First-principles data

At the optB88-vdW level, a 2D form of WSSe shows an average in-plane Young's modulus of the sheet of 127.8 N/m.